Simulation summary

Compound & System & Method & Calculated bandgap energy [eV] \\
\hline
CuZn & (110)-oriented slab, about 8 Å thick & GGA-PBEsol & 0.00 \\